Calculated properties

InGa$_4$P$_2$Sb$_3$ (space group R3m), (11$\bar{2}$0) face, 8.4 Å thick film / DFT (PBEsol) / ionization energy 4.80 eV
MgCdSTe (space group R3m), (11$\bar{2}$0) face, 4.3 Å thick film / AM05 / ionization energy 5.81 eV
MgCd$_2$S$_3$, (10$\bar{1}$0) slab, thickness ≈ 10 Å, indexed as {211} in the underlying cubic cell, Mn substituted for the outermost Cd / hybrid DFT (HSE06) / ionization energy 5.90 eV
LaOH (space group F$\bar{4}$3m), (110) face, 6.0 Å thick film / DFT (r2SCAN) / ionization energy 4.33 eV
MgSnAt4 (space group C2/m), sheet, 2 layers / DFT-LDA / ionization energy 5.37 eV
Ba$_2$CaRuO$_6$ (space group Fm$\bar{3}$m), (110) face, 5.9 Å thick film / DFT (PBEsol) (remark: not the ground state) / ionization energy 3.72 eV
Ga$_2$NP, (110) slab, about 9 Å thick, orientation given in the ordered crystal's axes, with antimony in place of the outermost phosphorus / DFT (r2SCAN) / ionization energy 5.43 eV
Hf$_2$ZrS$_3$Se$_3$ (space group P31m), free-standing 2D crystal, number of layers: 2 / rev-vdW-DF2 (remark: doubtful) / ionization energy 5.99 eV
TlCdBr$_3$ (space group Pnma), (010) face, 4.1 Å thick film / N12 / ionization energy 6.47 eV
LaTlI (space group P$\bar{3}$m1), free-standing 2D crystal, number of layers: 2 / rVV10 / ionization energy 4.16 eV
Sr$_2$AsCl (space group R$\bar{3}$m), (11$\bar{2}$0) face, 11.1 Å thick film / hybrid DFT (HSE06) / ionization energy 3.75 eV
La$_2$CoNiO$_6$ (space group R$\bar{3}$), (11$\bar{2}$0) face, 10.9 Å thick film / DFT (r2SCAN) / ionization energy 5.22 eV